DFT-HSE06 run on InAl3N4 (space group Pm), -1% biaxial strain in the (010) plane finished: calculated band-gap energy = 3.53 eV
DFT-PBEsol run on SrO2 (space group C2/c) finished: calculated band-gap energy = 3.00 eV
DFT-HSE06 run on K2Ga2GeO6 (space group C2/m), at 9 GPa finished: calculated band-gap energy = 5.71 eV
HISS run on Hf2Nb2Ga (space group I4/mmm) finished: calculated band-gap energy = 0.00 eV
DFT-HSE06 run on AgInSe (space group Cmcm), on the lattice of KInSe finished: calculated band-gap energy = 0.00 eV
HISS run on Rb2InGaH4 (space group Amm2), on the lattice of K2InGaH4 finished: calculated band-gap energy = 1.91 eV
DFT (LDA) run on WSnO4 (space group P213) finished: calculated band-gap energy = 3.60 eV; vs lab value: band gap = 2.6 eV (β, cubic)
DFT-PBEsol run on ScPdIn5 (space group P4/mmm) finished: calculated band-gap energy = 0.00 eV